At the r2SCAN molecular dynamics level, one impact of a neutral 5 eV F atom on Cl-passivated 2×1 Si(100) surface with each dimer atom capped by a single Cl (incident along the normal, on a line that passes 1.91 Å from Si 1.2 Å below the top and 0.14 Å from Si 2.5 Å below the top, slab at 0 K, depths below the host's highest atom, negative above it) (remark: one trajectory, not a mean) shows an instantaneous penetration depth of the projectile at 1.2 fs of -3.90 Å, an instantaneous penetration depth of the projectile at 9.7 fs of -3.27 Å, an instantaneous penetration depth of the projectile at 18.1 fs of -2.64 Å, an instantaneous penetration depth of the projectile at 26.6 fs of -2.01 Å, an instantaneous penetration depth of the projectile at 34.9 fs of -1.38 Å and an instantaneous penetration depth of the projectile at 42.9 fs of -0.75 Å.